First-principles data

non-crystalline Ga-Zn oxide of metal composition Ga:Zn = 2:1, Ga atom (bonded to 5 O; 2.70 Å from the defect) at interstitial H (charge -1; as a hydroxyl; nearest metals Ga at 2.4 Å, Zn at 2.5 Å, Zn at 2.6 Å, Zn at 2.6 Å and Ga at 2.7 Å) | HSE06 on r2SCAN geometries (remark: such values missed their lab check; a learned potential made the glass; metals trap two of the electrons; includes a lasting rearrangement of the glass) | quadrupole coupling C_Q of ⁷¹Ga: -10.4 MHz
amorphous Ga2O3, Ga atom (bonded to 6 O; 2.54 Å from the defect) at interstitial H (charge +1; as a hydroxyl; nearest metals Ga at 2.5 Å, Ga at 2.5 Å, Ga at 2.6 Å, Ga at 2.8 Å and Ga at 2.8 Å) | LAK on r2SCAN geometries (remark: such values missed their lab check; a learned potential made the glass) | quadrupole coupling C_Q of ⁷¹Ga: -10.3 MHz
non-crystalline Ga-Zn oxide of metal composition Ga:Zn = 5:1, Ga atom (bonded to 4 O at 1.83 to 1.90 Å) (the lower in coupling of 2 such), no defects, quench #3 | r2SCAN meta-GGA (remark: such values missed their lab check; a learned potential made the glass) | quadrupole coupling C_Q of ⁷¹Ga: 12.5 MHz | field-gradient asymmetry η: 0.64
non-crystalline In-Ga oxide of metal composition In:Ga = 1:5, Ga atom (neighbours O at 1.90, 1.91 and 1.93 Å; H at 1.54 Å; nearest metal Ga at 2.86 Å; 1.54 Å from the defect) at interstitial H (charge -1; as H on metal; nearest metals Ga at 1.5 Å, Ga at 3.0 Å, Ga at 3.0 Å, Ga at 3.2 Å and Ga at 3.3 Å) | LAK on r2SCAN geometries (remark: such values missed their lab check; a learned potential made the glass; usually not the lowest form at this charge) | quadrupole coupling C_Q of ⁷¹Ga: 35.1 MHz | field-gradient asymmetry η: 0.84